Formula, Space group, System, Theory, Result
GaAl3As2PSb, Pm, +0.5% biaxial strain in the (001) plane, DFT (PBEsol), E_strain 0.541 meV atom⁻¹; average of the two in-plane principal stresses (tension taken as positive) 0.728 GPa
Ga4 Hg1 Sb4 Te1, R3m, -2% [11-20] uniaxial strain, DFT (PBEsol), E_strain 2.628 meV atom⁻¹; stress along the uniaxial loading direction (positive for tension) -1.455 GPa
ordered Mg₀.₅Zn₀.₅Te, P-4m2, +2.4% [001] uniaxial strain, PET-MAD-S 1.6 (machine-learned potential), E_strain 2.034 meV atom⁻¹; stress along the uniaxial loading direction (positive for tension) 0.891 GPa
ordered CaIn₁.₅Ga₀.₅Te₄, Pm, +3.6% biaxial strain parallel to (010), optPBE-vdW, E_strain 14.92 meV atom⁻¹; average of the two in-plane principal stresses (tension taken as positive) 1.776 GPa
tetragonal GeO₂, -, +1.6% [001] uniaxial strain, rigid-ion Morse (force field), E_strain 3.334 meV atom⁻¹; stress along the uniaxial loading direction (positive for tension) 7.021 GPa
Cd2I3Cl3, C2, "+3% biaxial strain in the (001) plane, other dimensions held", PET-OMAD-S (machine-learned potential), E_strain 1.854 meV atom⁻¹; average of the two in-plane principal stresses (tension taken as positive) 0.209 GPa
Ag2 Be1 S4 Ti1, I-42m, "ε = -3% along [100], all other strain components zero", PET-OMat-S (machine-learned potential), E_strain 4.865 meV atom⁻¹; stress along the uniaxial loading direction (positive for tension) -2.569 GPa
ordered Sr₀.₅Ca₀.₅O, I4₁/amd, +3% [110] uniaxial strain, rigid-ion Morse (force field), E_strain 4.367 meV atom⁻¹; stress along the uniaxial loading direction (positive for tension) 3.069 GPa